Formula & Space group & Functional & Result \\
\hline
PtLa$_2$Ge$_3$ & #69 & r2SCAN & principal component of the electric field gradient at the platinum site 17.9 ×10²¹ V/m²; EFG asymmetry parameter η at the Pt site 0.01 \\
Ga$_{12}$Ir$_6$Ba & #166 & r2SCAN & principal component of the electric field gradient at the iridium site -9.40 ×10²¹ V/m²; EFG asymmetry parameter η at the Ir site 0.84 \\